Simulation summary

We ran HISS on a single O2 molecule in an interstitial position in amorphous InGaZnO4 (site next to a void, relaxing at q = 0 to triplet O2 with no O–metal bonds) (remark: a learned potential made the glass; not checked against measurements, and a related check on crystals missed; one site in one model) and found that its (0/2-) transition level below the conduction band is 1.13 eV, its (0/-) acceptor level below the conduction band is 1.61 eV and its (-/2-) double acceptor level below the conduction band is 0.64 eV.